Q: What does LAK on r2SCAN geometries give for an O atom (bonded to 2 In and 1 Ga; 3.39 Å from the defect) at interstitial H (charge -1; as H on metal; nearest metals In at 2.1 Å, In at 2.1 Å, Zn at 2.7 Å, Ga at 2.7 Å and In at 2.7 Å) in non-crystalline InGaZnO4 (remark: such values missed their lab check; a learned potential made the glass; usually not the lowest form at this charge)?
A: The quadrupole coupling C_Q of ¹⁷O is -3.84 MHz.